Simulation summary

formula  space group  system  method  remark  result
Al2AsGe2PSr4  Pm  -  AM05  doubtful: it includes the strain energy of another functional's geometry  formation energy per atom -0.66 eV per atom
W3MoC4  Imm2  (100) surface, 4.3 Å film  HSE06 hybrid DFT  doubtful: it includes the strain energy of another functional's geometry  surface energy 4.21 J m-2
Cr3Si-type Mo3Pt  -  point defect As_Pt, 25% As-doped  PBEsol+DMFT  -  largest paramagnetic-state d-shell local moment at long times 0.073 Bohr magnetons; maximum equal-time d-shell moment 1.772 Bohr magnetons
gallium tantalate  I41md  (1 1 0) face, 11.6 Å thick film  MACE-MPA-0 (machine-learned potential)  -  surface energy 0.96 J m-2
stannite Cu2GeTe4Zn  -  point defect Ni_Ge, substituted fraction x = 1/4  SOGGA  doubtful  substitutional energy 0.46 eV
F6Hg2Nb  P-31m  (10-10) face, 8.7 Å thick film  HSE06 hybrid DFT  -  calculated band gap 0.00 eV
PtAg2  P-3m1  (10-11) surface, 11.4 Å film  EAM (force field)  -  surface energy 1.47 J m-2
Ca2Ge2NiRh  P-4m2  point defect Ag_Rh, substituted fraction x = 1/4  DFT (PBEsol)  -  substitutional energy 1.16 eV
I3InSn  Cmcm  -  BEEF-vdW  -  calculated widest band gap in the vicinity of the Fermi level 1.669 eV; calculated E_LUMO − E_HOMO 1.669 eV
Mg2Pt3Si  R-3m  neutral point defect Pt_Mg, 24-site supercell, all Δμ = 0 relative to the elemental phases  DFT (PBEsol)  -  defect formation energy 1.39 eV
NpSi3  P4/mmm  neutral point defect V_Si (site 2 of 2), 32-site supercell, μ_Si at the Si-rich limit  DFT-LDA  doubtful: it includes the strain energy of another functional's geometry  defect formation energy 2.06 eV
Hg3MgS3Se  R3m  (11-20) face, 6.3 Å thick film  HISS+SOC  -  calculated minimum direct band gap 2.362 eV